{"formula": "zinc-blende aluminum antimonide", "case": "Ga-on-Al substitution, zero net charge", "xc": "r²SCAN + T-matrix and Boltzmann transport", "remark": "this method missed its lab check", "defect density required to reduce the lattice thermal conductivity by 10% at 300 K [cm⁻³]": 2.4e+19, "defect density required to reduce the lattice thermal conductivity by 50% at 300 K [cm⁻³]": 3.7e+20}
{"formula": "beta-gallium(III) oxide", "case": "oxygen vacancies, threefold-coordinated O site (two octahedral Ga neighbors), neutral charge state, directionally averaged", "xc": "r²SCAN + T-matrix and Boltzmann transport", "remark": "this method missed its lab check; a lower structure may have been missed; this charge state may not be the stable one", "defect density required to reduce the lattice thermal conductivity by 10% at 300 K [cm⁻³]": 3.3e+19, "defect density required to reduce the lattice thermal conductivity by 50% at 300 K [cm⁻³]": 7e+20}
{"formula": "3C-silicon carbide", "case": "Fe in an interstitial position, neutral defect with 2 unpaired electrons", "xc": "HSE06 (partly with r²SCAN force constants) + T-matrix and Boltzmann transport", "remark": "the same calculation in r2SCAN missed its lab check; leaves out scattering by the defect's spin or reorientation; may not be converged in the phonon mesh; from a small supercell, whose images affect the defect strongly", "defect density required to reduce the lattice thermal conductivity by 10% at 300 K [cm⁻³]": 1.9e+18, "defect density required to reduce the lattice thermal conductivity by 50% at 300 K [cm⁻³]": 4.1e+19}
{"formula": "rutile germania", "sg": "#136", "case": "Hf-on-Ge substitution, charge state 0, orientational average", "xc": "HSE06 (partly with r²SCAN force constants) + T-matrix and Boltzmann transport", "remark": "the same calculation in r2SCAN missed its lab check", "defect density required to reduce the lattice thermal conductivity by 10% at 300 K [cm⁻³]": 2e+19, "defect density required to reduce the lattice thermal conductivity by 50% at 300 K [cm⁻³]": 3.6e+20}